Simulation summary

r2SCAN ΔSCF on HSE06 geometries run on nitrided SiO2 film on the Si(110) substrate, Si atom (bonded to 1 O at 1.62 Å, 1 N at 1.75 Å and 2 Si at 2.30 to 2.38 Å; 1.8 Å from the defect's centre; 0.8 Å into the Si from the interface) at an N dangling bond (backed by two Si) (charge 0; spin moment 1 μB; 0.2 Å into the Si from the interface) in a stack (remark: atoms' shifts narrowly missed their lab check; one small model of the interface; the mean of any spin-split line; the defect has rebonded away from its first site; the frozen core made Si's shifts 12% too large in test molecules) finished: core-level Si 2p binding-energy shift (relative to the same atom without the defect) = 0.79 eV
r2SCAN+rVV10//rev-vdW-DF2 run on an adlayer of NH on N-terminated ε-TaN(10-11), 1.12 nm² cell (remark: not checked against measurements) finished: mean formation energy per adsorbate (0.9 per nm², against NH3(g) and H2(g)) = -1.71 eV, mean formation energy per adsorbate (3.6 per nm², against NH3(g) and H2(g)) = -1.63 eV, mean formation energy per adsorbate (4.5 per nm², against NH3(g) and H2(g)) = -1.39 eV, mean formation energy per adsorbate (7.1 per nm², against NH3(g) and H2(g)) = -0.90 eV, mean formation energy per adsorbate (8.0 per nm², against NH3(g) and H2(g)) = -0.64 eV
r2SCAN+rVV10 run on H/Si(110) (H-capped everywhere but the reacting site), band of the twist of SiH2 bonded to Cl and Si (one mode per cell) at the reacting site before the step SiH2Cl* → SiH* + HCl(g) (at two bonded surface atoms (Si-SiH2Cl and Si-H)), cell area 1.3 nm² finished: harmonic wavenumber = 698 cm-1, harmonic wavenumber with D in place of H = 505 cm-1
r2SCAN+rVV10 run on amorphous SiO2 with 4.1 OH groups/nm², N atom (in C11H24HfN3; bonded to H, 2 C and Hf; donating an H bond to O) of reacted HfCp(NMe2)3 (turned into C11H24HfN3 (with H from the slab, on O)), adsorbate coverage of 0.69 per nm² (remark: one small patch, and a learned potential made the glass; the surface is metastable, as it has a lower form; other products may be lower) finished: bond length N-H = 1.02 Å, shortest bond length N-C = 1.47 Å, longest bond length N-C = 1.48 Å, bond length N-Hf = 2.51 Å, hydrogen-bond length from H to its acceptor (donated to O) = 2.20 Å, height above the adsorbate-free surface's top heavy atom = -0.6 Å
ωB97M-V//ωB97X-D3(BJ) run on gas-phase dissociative ionization e⁻ + FeCpCl → FeCp⁺ + Cl + 2 e⁻ (remark: not checked against measurements) finished: thermochemical threshold energy at 0 K = 11.40 eV
hybrid DFT (HSE06) run on O vacancy in the vicinity of the a-In3GaZn2O8/a-HfO2 interface, 2.8 Å into the amorphous In3GaZn2O8 from interface 2, total charge +2, reaction: H in the O vacancy + H on a nearby anion → the vacancy + H2 (remark: one path at one site in one model; the reactants have a lower arrangement; not checked against measurements) finished: forward barrier = 0.65 eV, reaction energy (final less initial state) = 0.57 eV
HSE06-D3(BJ)//r2SCAN+rVV10 with a ωB97M-V cluster correction run on amorphous Si3N4 substrate covered with NH2 at 4.3 per nm² and NH at 4.3 per nm², etch step (*N)SiF3 + HF(g) + H2O(g) → *NH + H2O(g) + SiF4(g) (HF breaking the last Si-N back bond, with H2O as the proton's relay; once the site has reacted with 2 HF; the site also has a dative bond to *NH2), Si site with initial bond lengths Si–F 1.61, 1.61 and 1.63 Å, Si–N 1.72 and 2.15 Å, cleavage of the 1.72 Å bond, 1.16 nm² surface cell (remark: not checked against measurements; its edge-sharing tetrahedra may be unusually reactive; one patch of a glass that a learned potential made; one site of one small amorphous model; the surface is metastable, as it has a lower form) finished: reaction energy (from the separated reactants to the separated products) = -0.39 eV, reaction energy (from the separated reactants to the adsorbed products, before desorption) = -1.74 eV, desorption energy of both gaseous products = 1.35 eV
vdW-DF2 run on H2S on θ = 0.25 ML O (hcp hollows, 2×2) on Ru(0001), molecularly adsorbed at 0.99 per nm² finished: shortest bond from adsorbate S to surface Ru = 2.55 Å
B2GP-PLYP-D3(BJ)//ωB97X-D3(BJ) run on gas-phase dissociative ionization e⁻ + SnMe2(NH2)2 → SnMe(NH2)2 + CH3⁺ + 2 e⁻ (remark: not checked against measurements) finished: thermochemical threshold energy at 0 K = 12.55 eV
harmonic transition-state theory on optB88-vdW//rev-vdW-DF2 run on surface reaction HF* + O* → OH* + F* on the Mo(111) surface (remark: the same calculation in rev-vdW-DF2 missed its lab check on barriers) finished: log10 of the forward rate constant in s⁻¹ (200 °C, per site at unit coverages) = 10.5, log10 of the forward rate constant in s⁻¹ (300 °C, per site at unit coverages) = 11.0, log10 of the forward rate constant in s⁻¹ (400 °C, per site at unit coverages) = 11.3
LAK on r2SCAN geometries run on InGaZnO4 (amorphous), H atom (neighbours Ga at 1.59 Å (which has 3 O), Ga at 2.07 Å (4 O); nearest O at 2.56 and 2.56 Å) at interstitial H (charge -1; as H on metal; nearest metals Ga at 1.6 Å, Ga at 2.1 Å, Zn at 3.3 Å, In at 3.3 Å and Ga at 3.3 Å) (remark: such values missed their lab check, which had only other elements; a learned potential made the glass; usually not the lowest form at this charge) finished: quadrupole coupling C_Q of ²H = 0.065 MHz, field-gradient asymmetry η = 0.28
transition-state theory on rev-vdW-DF2//r2SCAN+rVV10 run on amorphous HfO2 with 6.7 OH/nm², methoxo(methyl)bis(methylcyclopentadienyl)hafnium adsorbed on a full inhibitor layer of aniline (bound by aniline + OH* → C6H6N* + H2O; 4.2 per nm²), less one molecule per cell,, 1.19 nm² supercell, gas pressure 10 Pa (remark: not checked against measurements; one patch of a glass that a learned potential made; with estimated vibrations) finished: log10 of the equilibrium fractional coverage by the intact molecule, ignoring reactions (250 °C) = -8.8
r2SCAN molecular dynamics run on hexagonal carborundum in P6_3mc, hexagonal, recoil event initiated on the silicon sublattice, 4H polytype, single trajectory of a 24.8 eV PKA on one of the inequivalent sites, coordinated by 4 C, 192-atom supercell at 0 K, recoil direction about 3° from [10-10] and 17° from the direction to a bonded neighbor, impact parameter 0.5 Å with the C atom 1.8 Å ahead finished: distance of the struck atom from its site (at 3.45 fs) = 0.44 Å, distance of the struck atom from its site (at 5.19 fs) = 0.64 Å, distance of the struck atom from its site (at 8.02 fs) = 0.88 Å, distance of the struck atom from its site (at 10.78 fs) = 1.04 Å, distance of the struck atom from its site (at 16.79 fs) = 1.27 Å, distance of the struck atom from its site (at 24.45 fs) = 1.46 Å
r2SCAN-D4//ωB97X-D3(BJ) run on gaseous SF4Br, name: bromotetrafluorosulfur (remark: not checked against measurements; a species has a lower, rearranged form; the neutral has a lower form) finished: vertical ionization energy = 10.94 eV, adiabatic ionization energy (the cation is in loosely held pieces) = 9.07 eV, vertical electron affinity = 2.27 eV, adiabatic electron affinity = 4.67 eV
B3LYP-D4/C-PCM run on aqueous cleavage of the In-O bond of In(OH)2(H2O)-OGa(OH)2(H2O) (a cluster model of an oxide of In, Ga, Zn or Sn, such as IGZO or ITO) by HF with H3O⁺, with 3 extra waters treated explicitly, 1 mol L⁻¹ preassembled etchant, metal first coordinates the incoming group (remark: this method missed its lab check; the metal has fewer neighbors than in many solids, so may react far more easily than its film; the metal may hold too few waters; ωB97M-V's barriers on metals are below measured ones; forms with a further bridge, which can be much lower, were left out) finished: Gibbs energy rise at 25 °C (between the two points that set ωB97M-V's barrier) = 49.4 kJ/mol
harmonic transition-state theory on rev-vdW-DF2 run on surface reaction cyclo[CH(SiH3)CHCHCHCH](ads) → Cp(ads) + SiH3(ads) on δ-Ni2Si(100) with Ni termination (b < a < c setting) (remark: this method missed its lab check on barriers; it probably has a faster way to split) finished: log10 of the forward rate constant in s⁻¹ (200 °C) = 1.4, log10 of the forward rate constant in s⁻¹ (300 °C) = 3.7, log10 of the forward rate constant in s⁻¹ (400 °C) = 5.3, log10 of the backward rate constant in s⁻¹ (300 °C, per site at unit coverages) = -0.3, log10 of the reaction probability per collision from the gas (300 °C) = 0.0
TASK on r2SCAN geometries run on Ge-doped InGaZnO4 (R3m, 6.25% of In sites, 7.7×10²⁰ cm⁻³), crystal with separate Ga and Zn layers, neutral dopants in a periodic supercell, undoped r2SCAN lattice parameters, without SOC (remark: not checked against measurements) finished: Fermi level above the conduction band edge (undoped host with as many electrons in jellium) = 0.925 eV
harmonic transition-state theory on optB88-vdW//rev-vdW-DF2 run on decomposition of surface-bound CN to surface-bound carbon and nitrogen atoms on cobalt/silicon-terminated CoSi(100) (remark: the same calculation in rev-vdW-DF2 missed its lab check on barriers) finished: log10 of the forward rate constant in s⁻¹ (200 °C) = -11.9, log10 of the forward rate constant in s⁻¹ (300 °C) = -7.6, log10 of the forward rate constant in s⁻¹ (400 °C) = -4.6
DFT (PBEsol) run on Ti-doped antipolar orthorhombic Pbca ZrO2 with 37.5% of the cation sites occupied by Ti, fully relaxed Zr20Ti12O64 supercell, one special quasi-random structure (remark: not checked against measurements) finished: energy relative to the monoclinic phase = 78.7 meV per formula unit
HSE06 on r2SCAN geometries run on amorphous In-Ga-Zn oxide (In:Ga:Zn = 2:1:2), In atom (bonded to 4 O; to 5 O without the defect; 2.22 Å from the defect) at an O vacancy (charge 0; the missing O was bonded to 1 In, 1 Ga and 1 Zn; nearest metals Ga at 1.5 Å, Zn at 1.6 Å, In at 2.2 Å, Zn at 3.3 Å and Zn at 3.4 Å) (remark: such values missed their lab check, which had only other elements; a learned potential made the glass) finished: quadrupole coupling C_Q of ¹¹⁵In = 231 MHz
r2SCAN-D4/SMD//B3LYP-D4 with no outer waters run on aqueous conversion of [Co(C2H3O2)(OH)(H2O)4] (octahedral, quartet, ligand bound by 1 carboxyl O) to [Co(C2H3O2)(OH)(H2O)3] (trigonal bipyramidal, quartet, ligand bound by 1 carboxyl O), balanced by liquid water; ligand, in any protonation state: acetate (remark: not checked against measurements) finished: standard Gibbs energy change at 25 °C = -2.7 kJ/mol
rev-vdW-DF2 run on one I atom filling a monovacancy 1.8 Å beneath the Cu(100) surface (remark: this method missed its lab check on pure metals; metastable, as the impurity lies over 1 eV lower away from the site) finished: substitution energy (I taken from gaseous HI minus ½ H2, Cu returned to solid Cu) = 2.34 eV, segregation energy (from the like site 5.4 Å deep, negative if this site is favored) = 0.13 eV
ωB97M-V/C-PCM//B3LYP-D4 run on neutral aqueous hydrolysis of the Si-O bond in the HSQ model cluster SiH(OH)2-OSiH3, model with 3 extra explicit waters, reacting associatively in pure water (remark: this method missed its lab check) finished: Gibbs energy of the reactant complex relative to the separated reactants (25 °C) = 11.7 kJ/mol, Gibbs energy of the intermediate relative to the separated reactants (adduct, 25 °C) = 89.7 kJ/mol, Gibbs energy of the product complex relative to the separated reactants (25 °C) = 28.0 kJ/mol
ωB97X-D3(BJ) run on gas-phase reaction CH3CH2OH + cyclo[OSiH2OSiH2] → CH3CH2OSiH2OSiH2OH, second reactant: a molecular model of a siloxane ring of two Si; surface modeled: silica finished: reaction entropy at 298 K and 1 bar = -136.8 J/(mol K), zero-point contribution to the reaction enthalpy = 4.8 kJ/mol